Computed values

With r²SCAN, we obtain for trigonal RbKLiRhH6 [P3m1] a ΔHf of -0.47 eV atom⁻¹.
Calculations on trigonal Al2Ga4As3Sb3 [P3m1] with GGA-PBEsol yield a ΔHf of -0.21 eV atom⁻¹.
Calculations on trigonal HgCd3Se3Te [P3m1] with GGA-PBEsol yield a ΔHf of -0.44 eV atom⁻¹.
Calculations on monoclinic Ga2Al4N5As [Cm] with DFT-LDA (remark: doubtful: it includes the strain energy of another functional's geometry) yield a ΔHf of -1.00 eV atom⁻¹.
Calculations on hexagonal CdTi4SnC2 [P-6m2] with PET-OMat-S (machine-learned potential) yield a ΔHf of -0.67 eV atom⁻¹.
With HSE, we obtain for rhombohedral InGa3Sb4 [R3m] a ΔHf of -0.23 eV atom⁻¹.
Calculations on monoclinic La2YF3Br6 [C2/m] with rVV10 yield a ΔHf of -2.89 eV atom⁻¹.
With LAK, we obtain for CaBiSbF8 [Cm] (remark: doubtful: it includes the strain energy of another functional's geometry) a ΔHf of -3.12 eV atom⁻¹.